Simulation summary

formula	space group	case	method	remark	surface energy [J/m²]
Sr2MgSn	Fm-3m, no. 225	(110) slab, 14.2 Å slab	DFT-PBEsol	-	0.6
TiCuGeSi	P4/nmm, no. 129	(100) slab, 7.2 Å slab	DFT (LDA)	doubtful: it includes the strain energy of another functional's geometry	2.2
Ta2W4Mo	Cm, no. 8	(010) slab, 9.0 Å slab	vdW-DF-C09	doubtful: it includes the strain energy of another functional's geometry	3.7
MgZn2O3	Cc, no. 9	(010) slab, 4.8 Å slab	rigid-ion Morse (force field)	-	1.3
BaMgCu	P4/nmm, no. 129	(100) slab, 8.7 Å slab	DFT (LDA)	doubtful: it includes the strain energy of another functional's geometry	0.8
Ag3Cu	P4/mmm, no. 123	(110) slab, 6.0 Å slab	HSE03	doubtful: it includes the strain energy of another functional's geometry	0.9
Fe3Co2Ni2	R3m, no. 160	(11-20) slab, 6.2 Å slab	DFT (LDA)	doubtful: it includes the strain energy of another functional's geometry	3.2
Zn4SSe3	P3m1	(11-20) surface, 9.8 Å film	DFT-HSE06	-	0.3
PdTl2Cl6	Fm-3m, no. 225	(110) slab, 13.7 Å slab	rev-vdW-DF2	doubtful: it includes the strain energy of another functional's geometry	0.2
Ti5Ru4Al	P4/mmm, no. 123	(110) slab, 6.5 Å slab	PET-MAD-S 1.6 (machine-learned potential)	-	2.5
NaCl-type GdP	-	(110) slab, 10.0 Å slab	DFT-HSE06	doubtful: it includes the strain energy of another functional's geometry	1.6
NbRh3	Pm-3m, no. 221	(111) slab, 6.7 Å slab	DFT-r2SCAN	-	2.6
TlCdSbBr6	P312	(11-20) surface, 3.6 Å film	DFT-HSE06	-	0.1
Ca2Au2AsSb	P3m1, no. 156	(11-20) slab, 6.8 Å slab	DFT-HSE06	doubtful: it includes the strain energy of another functional's geometry	0.5
MoRuAl4	Cmmm, no. 65	(010) slab, 16.9 Å slab	WC	doubtful: it includes the strain energy of another functional's geometry	1.1
LiGaSi2O6 clinopyroxene	C2/c, no. 15	(001) slab, 9.9 Å slab	DFT-PBEsol	-	1.4
CuBiS2	R-3m	(11-20) surface, 6.3 Å film	DFT-PBEsol	-	0.4
Pt5Cu2Ga	Pbam, no. 55	(100) slab, 8.1 Å slab	PET-OMAD-S (machine-learned potential)	-	2.0
B5P2AsSb2	C2	(100) surface, 7.7 Å film	PET-MAD-S 1.6 (machine-learned potential)	-	1.9
FrVTe2	C2/c, no. 15	(001) slab, 5.6 Å slab	DFT-r2SCAN	-	0.4
In3GaPSb3	R3m, no. 160	(11-20) slab, 6.6 Å slab	DFT-r2SCAN	-	0.5
Cs2AgFeCl6	Fm-3m, no. 225	(110) slab, 14.3 Å slab	DFT-r2SCAN	not the ground state	0.2
FePSe	P2_1/c, no. 14	(001) slab, 10.6 Å slab	DFT-r2SCAN	-	0.6
RuRh4Al5	P4/mmm, no. 123	(110) slab, 8.4 Å slab	HSE12	doubtful: it includes the strain energy of another functional's geometry	2.4